DFT results

OFR2 gives neutral antisite Ti on the Al sublattice in Ti2ZnAl [P4/mmm] (32-atom supercell, referenced to the pure elements) (remark: doubtful: it includes the strain energy of another functional's geometry) an E_form of 1.02 eV.

HSE06 hybrid DFT gives Ba4N2BrI [C2/m] a lattice parameter a of 4.163 Å, a unit cell dimension c of 48.65 Å, a ρ of 5.350 g/cm³, a mean nearest-neighbour (NN) spacing of 2.989 Å and an average distance between Br and its 6 nearest neighbours of 3.458 Å.

HSE06 hybrid DFT predicts that SrAc2S2H4 [I4/mmm] has a volume per atom of 19.0 Å³/atom.

r2SCAN meta-GGA predicts that ordered CaAg2Sn1.5Ge0.5 [Amm2] has a D(E) averaged from about 0.4 eV below to about 0.4 eV above EF of 0.344 states/eV per atom and a mixing enthalpy with respect to I4/mmm CaAg2Ge2 and I4/mmm CaAg2Sn2 of 5.359 meV atom⁻¹.

HSE06 hybrid DFT gives a neutral As monovacancy in rock-salt indium arsenide [Fm-3m] (32-atom host supercell) a D(E) averaged from about 0.4 eV below to about 0.4 eV above EF of 0.377 states/eV per atom.

HSE06 hybrid DFT predicts that neutral antisite Al on the Si sublattice in CoAlSi [F-43m] (24-atom supercell, referenced to the pure elements) (remark: doubtful: it includes the strain energy of another functional's geometry) has an E_form of 0.36 eV.

HSE06 hybrid DFT predicts that the (100) surface of ZrRhAg2 [I4/mmm] (3.8 Å film) has a vacuum work function of 3.97 eV.

r2SCAN meta-GGA predicts that the (010) surface of La6Te3SeS2 [C2/m] (6.4 Å film) has a mean nearest-neighbour (NN) spacing of 2.993 Å, an extent of the slab's atomic coordinates along the surface normal of 4.849 Å and a minimum interatomic distance of 2.893 Å.

r2SCAN meta-GGA predicts that a neutral Ge monovacancy (site 1 of 4) in ScMn6GaGe5 [P-6m2] (39-atom supercell, referenced to the pure elements) has an E_form of 2.69 eV.

r2SCAN+rVV10 predicts that Bi on the Sn site in Sr2Ni4SnAs3 [P-4m2] (substituted fraction x = 1/4) has a ΔE_sub of 0.61 eV.

HSE06 hybrid DFT gives the (100) surface of YCo2AlC [Cmcm] (d_slab = 7.6 Å) a D(E) averaged from about 0.2 eV below to about 0.2 eV above EF of 0.476 states/eV per atom.

PET-OMat-S (machine-learned potential) predicts that the (101) surface of Rh5Ni4 [I4/mmm] (d_slab = 6.6 Å) has a γ_surf of 2.10 J/m2.

r2SCAN meta-GGA predicts that Fr3KBrCl3 [Amm2] has a shear modulus (VRH average) of 6.13 GPa, a Young's modulus (Voigt–Reuss–Hill average) of 16.05 GPa, a mixing enthalpy with respect to Cmmm Fr3KBr4 and Cmmm Fr3KCl4 of -0.150 meV atom⁻¹, a νH of 0.309, a polycrystalline longitudinal sound velocity of 2.277 km s⁻¹ and a transverse elastic wave velocity in the polycrystal of 1.197 km s⁻¹.

HSE06 hybrid DFT predicts that Ir on the Ru site in FeSi-type ruthenium monosilicide (substituted fraction x = 1/16) has a computed highest occupied to lowest unoccupied eigenvalue gap of 0.000 eV, a net μ_spin per cell of 1 μ_B and a maximum spin magnetic moment on a single atom of 0.215 μ_B.

r2SCAN+SOC gives a neutral C monovacancy (next to 5 Hf and 1 Zr) in ordered Hf0.75Zr0.25C [P4/mmm] (32-atom supercell, referenced to the pure elements) (remark: doubtful: it includes the strain energy of another functional's geometry) an E_form of 1.76 eV.

r2SCAN+D3(BJ) gives Bi4Sb2Se3Te6 [P3m1] a computed width of the largest electronic gap close to EF of 0.515 eV and a computed highest occupied to lowest unoccupied eigenvalue gap of 0.515 eV.